Formula & Symmetry & System & Functional & Remark & Relative energy vs. P63/mmc ordering [meV/atom] \\
\hline
trigonal MgMoN$_2$ & P3m1, trigonal & P3m1 chemical order, 25% hetero-pairs & rSCAN & doubtful: it includes the strain energy of another functional's geometry & 411.0 \\